First-principles data

At the AM05+SOC level, BaIrF6 (barium hexafluoroiridate(IV)) [R-3m, No. 166] (ε_biax = +1.5% in the (11-20) plane, all other strains zero) (remark: doubtful: the run may have ended in a false, metastable or unconverged electronic or spin state) shows a density of states within about 0.2 eV of the Fermi level of 0.703 states/eV per atom and a largest spin moment on one atom of 0.006 μB.
According to DFT (LDA), Nb2Cu3 [Immm] has a density of states within about 0.2 eV of the Fermi level of 0.724 states/eV per atom.
At the WC level, MgHfIrIn [F-43m, No. 216] shows a density of states within about 0.2 eV of the Fermi level of 0.445 states/eV per atom and a mean Fermi velocity of 4.018 10⁵ m/s.
According to AM05, C54 titanium disilicide (ε_[100] = -1.2%, uniaxial) has a density of states within about 0.2 eV of the Fermi level of 0.363 states/eV per atom, an energy relative to the unstrained cell of 2.157 meV/atom and a uniaxial stress, positive in tension of -4.232 GPa.
According to rSCAN, NbRuCu4 [F-43m, No. 216] has a density of states within about 0.2 eV of the Fermi level of 0.567 states/eV per atom.
At the rev-vdW-DF2 level, PtSi [Pm-3m] (on the lattice of RuSi) shows a density of states within about 0.2 eV of the Fermi level of 0.279 states/eV per atom and a mean Fermi velocity of 11.15 10⁵ m/s.
At the hybrid DFT (HSE06) level, Rh2In2Sn [P-3m1, No. 164] ((0001) biaxial strain, ε = -3%) shows a density of states within about 0.2 eV of the Fermi level of 0.306 states/eV per atom and a mean in-plane stress, positive in tension of -7.373 GPa.
According to hybrid DFT (HSE06), RuCu4Al5 [P4/m] has a density of states within about 0.2 eV of the Fermi level of 0.191 states/eV per atom.
According to DFT (r2SCAN), BaCoCu2O4 [P4/mmm, No. 123] (remark: doubtful: the run may have ended in a false, metastable or unconverged electronic or spin state) has a density of states within about 0.2 eV of the Fermi level of 0.680 states/eV per atom, a spin polarisation near the Fermi level of -77.43 % and a largest spin moment on one atom of 1.581 μB.
According to DFT (PBEsol), Zn3SnS4 [P4/mmm, No. 123] has a density of states within about 0.2 eV of the Fermi level of 0.175 states/eV per atom.
At the hybrid DFT (HSE06) level, HfTiO [P3m1, No. 156] shows a density of states within about 0.2 eV of the Fermi level of 0.225 states/eV per atom and a mean Fermi velocity of 6.291 10⁵ m/s.
According to hybrid DFT (HSE06), PtRhAl2 [I-4m2, No. 119] has a density of states within about 0.2 eV of the Fermi level of 0.340 states/eV per atom and a mean Fermi velocity of 6.834 10⁵ m/s.